Simulation summary

compound	symmetry	case	method	remark	result
Nb7Mo intermetallic	P4/mmm	neutral missing Nb atom (site 4 of 4), 32-atom supercell	r2SCAN	-	maximum host-atom displacement 0.071 Å
Sr2Au3Al6	P-62m	-	PET-OMAD-S (machine-learned potential)	-	Voigt–Reuss–Hill shear modulus 29.55 GPa; Young's modulus E in the Hill approximation 77.69 GPa; elastic stiffness constant C11 114.4 GPa; elastic stiffness constant C12 52.60 GPa; elastic stiffness constant C13 53.76 GPa; elastic stiffness constant C33 86.03 GPa
LaAu2GaSi (lanthanum gold gallium silicide)	P4/nmm	(100) surface, 10.8 Å slab	HSE06	-	electronic DOS in a window of about ±0.2 eV centered on the Fermi energy 0.358 states/eV per atom
Na2PdSe2	Cmc21	(100) surface, 7.4 Å film	SCAN+rVV10	doubtful: it includes the strain energy of another functional's geometry	surface formation energy 1.0 J/m2
YPd6Ga4 intermetallic	P-6m2	Cd substitutional on Ga (9-fold site), 1 of 12 replaced	vdW-DF3-opt1	doubtful: it includes the strain energy of another functional's geometry	substitution energy E_sub 1.5 eV
Fe2Rh4Pt3 intermetallic	C2/m	-	MACE-MPA-0 (machine-learned potential)	not the ground state	Voigt–Reuss–Hill shear modulus 112.1 GPa; Young's modulus E in the Hill approximation 291.1 GPa; highest Gamma-point phonon wavenumber of the calculated cell 203.0 cm-1; Poisson's ratio from the Hill-averaged bulk and shear moduli 0.298; v_L (polycrystal) 5.223 km s⁻¹; v_t (polycrystal) 2.801 km s⁻¹
WMoSe2Te2	P-3m1	Nb substitutional on W, 1 of 6 replaced	LDA	doubtful: it includes the strain energy of another functional's geometry	substitution energy E_sub -1.4 eV
HfTiCu intermetallic	P4/nmm	(110) surface, 10.8 Å slab	HISS	-	calculated E_gap 0.0 eV
ZrAg3S4 (zirconium silver sulfide)	P-43m	neutral missing S atom, 32-atom supercell	r2SCAN	-	electronic DOS in a window of about ±0.4 eV centered on the Fermi energy 0.517 states/eV per atom
Pd2In intermetallic	Pnma	Au substitutional on Pd (site 1 of 2), 1 of 16 replaced	SevenNet-0 (machine-learned potential)	-	substitution energy E_sub 0.4 eV
AgZnGa	P3m1	-	LDA	doubtful	electronic DOS in a window of about ±0.4 eV centered on the Fermi energy 0.326 states/eV per atom
MnFeSnF6	C2	-	LDA	-	net magnetization 1.0 μB per atom